Computed values

Crystal; Space group; System; Theory; Result
Nb2W6Mo3(110) surface; C2/m; 8.8 Å thin film; BEEF-vdW; density of states N(E) averaged over approximately EF ± 0.2 eV 0.858 states/eV per atom
Hf2Nb2VC5; R3m; W substituting for V, 1 in 4; PBEsol; density of states N(E) averaged over approximately EF ± 0.4 eV 0.312 states/eV per atom